Simulation summary

MoCl4 adsorbed on Mo(321)
functional: optB88-vdW//rev-vdW-DF2
remark: the same calculation in rev-vdW-DF2 missed its lab check; some starts fell apart, so it may be short-lived
E_ads (negative if bound): -5.90 eV
energy of formation from Mo(s), HCl(g) and H2(g): -6.70 eV

B2H6 adsorbed on low-cristobalite SiO2(101) with a surface Si–CH3 density of 4.9 nm⁻², not dissociated, surface concentration 0.61E14 cm-2
functional: ωB97M-V//r²SCAN+rVV10
remark: not checked against measurements
adsorption energy E_ads (negative = exothermic): -0.24 eV

HNMe2 adsorbed on Ru(0001), with a full layer of H in fcc hollows, not dissociated, surface concentration 0.99E14 cm-2
functional: r²SCAN+rVV10
remark: not checked against measurements
adsorption energy E_ads (negative = exothermic): -0.67 eV

HCl adsorbed on OH-terminated Si(111), with one OH on each top Si atom, not dissociated, surface concentration 0.87E14 cm-2
functional: RPA@PBEsol//r²SCAN+rVV10
remark: not checked against measurements; partly dissociated, with a bond stretched by over 18%; an idealized termination
adsorption energy E_ads (negative = exothermic): -0.23 eV

HF adsorbed on hydroxylated monoclinic HfO2(-111), with 2.3 terminal OH, 2.3 bridging OH and 2.3 H2O per nm², not dissociated, surface concentration 0.76E14 cm-2
functional: HSE06-D3//r²SCAN+rVV10
remark: not checked against measurements; at best metastable, as a reacted form is lower in r2SCAN+rVV10
adsorption energy E_ads (negative = exothermic): -0.78 eV

amorphous Al2O3 bearing 7.2 OH per nm², with adsorbed H2Se, not dissociated, surface concentration 0.90E14 cm-2
functional: HSE06-D3//r²SCAN+rVV10
remark: not checked against measurements; one small patch, and a learned potential made the glass; the surface is metastable, as it has a lower form
adsorption energy E_ads (negative = exothermic): -0.64 eV

Si2Cl6 on the hydroxylated (001) facet of anatase-phase TiO2 carrying 4.7 terminal OH groups per nm², not dissociated, surface concentration 0.78E14 cm-2
functional: r²SCAN+rVV10
remark: not checked against measurements; the real surface's reconstruction is left out
adsorption energy E_ads (negative = exothermic): -0.99 eV

atomic Cl adsorbed on bare Ta(110), coverage 0.81 per nm²
functional: r²SCAN+rVV10
remark: this method missed its lab check
adsorption energy E_ads (negative = exothermic): -5.07 eV
Ead referenced to 0.5 Cl2: -3.76 eV